First-principles data

We ran HSE06-D3(BJ)//r2SCAN+rVV10 on the reaction O-H* + BCl3 → O-BCl2* + HCl on methylated amorphous SiO2 with 2.8 Si-CH3/nm² and 1.4 OH/nm² (model of SiOCH) (1.45 nm² supercell) (remark: not checked against measurements; one patch of a glass that a learned potential made; the slab may have a lower form) and found that its ΔE_rxn (separated reactants → adsorbed products) is -0.87 eV, its reaction energy including product desorption, relative to the separated reactants is -0.71 eV and its by-product desorption energy is 0.15 eV.

When scission of surface-bound SiClCH3 into surface-bound CH3 and SiCl on Mo(110) is calculated with r2SCAN+rVV10//rev-vdW-DF2 (remark: not checked against measurements), the surface reaction energy ΔE, each adsorbate in its own cell is -0.91 eV.

When the elementary step CH2N* → CH2* + N* at the Co/Si-terminated (100) surface of CoSi is calculated with rev-vdW-DF2 (remark: not checked against measurements), the surface reaction energy ΔE, each adsorbate in its own cell is 0.43 eV.

We ran rev-vdW-DF2//r2SCAN+rVV10 on the reaction [C5HF6O2]* + HfCp(NMe2)3 → NMe2* + [C5HF6O2]Hf(C5H5)(NMe2)2* (HfCp(NMe2)3 = (cyclopentadienyl)tris(dimethylamido)hafnium) at a full inhibitor layer of hexafluoroacetylacetone (enol) (bound by Hhfac + OH* → C5HO2F6* + H2O; 2.5 per nm²), less one molecule per cell, on amorphous HfO2 with 6.7 OH per nm² (1.19 nm² cell) (remark: not checked against measurements; one patch of a glass that a learned potential made; the reference layer relaxed to a lower form) and found that its ΔE_rxn (separated reactants → adsorbed products) is 0.03 eV.